First-principles data

We ran r2SCAN+rVV10//rev-vdW-DF2 on CHC* → CH* + C* on O-precovered Mo(110) (6.2 O/nm²) (surface cell area 1.12 nm²) (remark: the same calculation in rev-vdW-DF2 missed its lab check on clean surfaces' barriers; the layer rearranges into a higher form than its reference, and a lower one may exist) and found that its reverse activation barrier from the separately adsorbed products is 1.81 eV. We ran optB88-vdW//rev-vdW-DF2 on CCHCHCHC(C)CHC* → CCHC(C)CHCHCC* + H* on Ru(0001) precovered with 3.9 O/nm² (surface cell area 1.02 nm²) (remark: the same calculation in rev-vdW-DF2 missed its lab check on clean surfaces' barriers; the layer rearranges into a higher form than its reference, and a lower one may exist) and found that its reverse activation barrier from the separately adsorbed products is 0.69 eV.